DFT results

A Zn atom (bonded to 4 O at 1.92 to 2.01 Å) in amorphous In-Ga-Zn oxide (In:Ga:Zn = 2:3:1) (defect-free, quenched sample 6) was studied in HSE06 on r²SCAN geometries (remark: such values missed their lab check; a learned potential made the glass), where its electric quadrupole interaction constant C_Q(⁶⁷Zn) equals -18.7 MHz. Within HSE, an O vacancy with added F near the interface of amorphous La2O3 on amorphous SiO2 (1.8 Å into the amorphous La2O3 from interface 1) (remark: one site in one model; a metastable level; includes a wider rearrangement of the stack; involves a charge at which the stack's own anions bond to each other; an unsure charge correction; this method missed its lab check) is found to have a (+3/+2) charge transition level above the a-La2O3 VBM of 1.99 eV.